Simulation summary

At the DFT-r2SCAN level, intermetallic V₄CrCo₃ in P4/mmm, tetragonal (under biaxial strain of +2% in the (001) plane) (remark: doubtful) shows a magnetic moment of 0.6 μB/atom.
According to mBEEF, the scandium cobalt antimonide Sc₅Co₄Sb in P4/mmm, tetragonal has a magnetic moment of 0.1 μB/atom.